{"compound": "bilayer with BiOCl on top of MoSi2N4", "method": "HSE06 with r2SCAN's spin-orbit shift", "calculated band gap Eg of the bottom layer [eV]": 2.40, "calculated band gap Eg of the top layer [eV]": 3.51}
{"compound": "bilayer with W0.75Mo0.25Te2 on top of MoSi2N4", "method": "HSE06 with r2SCAN's spin-orbit shift", "calculated band gap Eg of the bottom layer [eV]": 2.40, "calculated band gap Eg of the top layer [eV]": 1.22}
{"compound": "WSeS on HfNBr", "method": "HSE06 with r2SCAN's spin-orbit shift", "calculated band gap Eg of the bottom layer [eV]": 2.97, "calculated band gap Eg of the top layer [eV]": 1.90}
{"compound": "bilayer with PtTe2 on top of W0.75Mo0.25Se2", "method": "HSE06 with r2SCAN's spin-orbit shift", "calculated band gap Eg of the bottom layer [eV]": 1.74, "calculated band gap Eg of the top layer [eV]": 0.646}
{"compound": "bilayer with WSe2 on top of GaSe", "method": "HSE06 with r2SCAN's spin-orbit shift", "calculated band gap Eg of the bottom layer [eV]": 2.98, "calculated band gap Eg of the top layer [eV]": 1.72}
{"compound": "bilayer with W0.5Mo0.5Se2 on top of antimonene", "method": "HSE06 with r2SCAN's spin-orbit shift", "calculated band gap Eg of the bottom layer [eV]": 1.47, "calculated band gap Eg of the top layer [eV]": 1.76}
{"compound": "bilayer with ZrNBr on top of HfNBr", "method": "HSE06 with r2SCAN's spin-orbit shift", "calculated band gap Eg of the bottom layer [eV]": 2.97, "calculated band gap Eg of the top layer [eV]": 2.58}
{"compound": "PtSeTe on SnSe2", "method": "HSE06 with r2SCAN's spin-orbit shift", "remark": "unreliable, as it has next to no gap", "calculated band gap Eg of the bottom layer [eV]": 1.45, "calculated band gap Eg of the top layer [eV]": 1.13}